DFT results

crystal & system & method & remark & log10 of the forward rate constant in s⁻¹ (200 °C) & log10 of the forward rate constant in s⁻¹ (300 °C) & log10 of the forward rate constant in s⁻¹ (400 °C) \\
\hline
reaction Rh(cod)(Cp)* → Rh(cyclo[CH2CH2CHCHCH2CHCHCH])(Cp)* + H* on Rh(111) precovered with 1.3 (Cp) per nm² & 1.57 nm² cell, cod: 1,5-cyclooctadiene & harmonic transition-state theory on RPBE//rev-vdW-DF2 & may be too fast, as any rise to the separated fragments isn't counted; the reactant is unbound in this method, so this means little & 6.2 & 7.5 & 8.3 \\